Calculated properties

- Sr2NaCBr in P4mm, tetragonal: GGA-PBEsol (remark: doubtful: it includes the strain energy of another functional's geometry) formation energy -0.2 eV/atom
- MnCoS in F-43m: revTPSS electronic DOS in a window of about ±0.2 eV centered on the Fermi energy 0.652 states/eV per atom, mean carrier speed at the Fermi energy 2.426 10⁵ m/s, spin polarization around the Fermi energy 99.50 %, maximum spin magnetic moment on a single atom 3.441 Bohr magnetons
- ZnMgO2 in P3m1, trigonal: rigid-ion Morse (force field) relative energy E_rel (reference: Cm structure) 0.91 meV/atom
- Zn2CdO3 in P3m1, trigonal: LDA atomic volume 13 A^3/atom
- β-CuCl, -1.6% uniaxial strain along [1-100]: PET-OMAD-S+D3(BJ) (machine-learned potential) lowest zone-centre optic mode frequency (negative when imaginary) 27.14 cm^-1
- ZrHfO4 in P-4m2, tetragonal, -0.8% uniaxial strain along [110]: LDA atomic volume 11 A^3/atom
- VBaSe3 in P63/mmc, hexagonal, spins ferromagnetic: revTPSS electronic DOS in a window of about ±0.2 eV centered on the Fermi energy 0.715 states/eV per atom, spin polarization around the Fermi energy 65.84 %, maximum spin magnetic moment on a single atom 1.198 Bohr magnetons
- Ag6AsPS6 in R3, rhombohedral, +2.4% uniaxial strain along [0001]: GGA-PBEsol electron band mass 0.45 m_0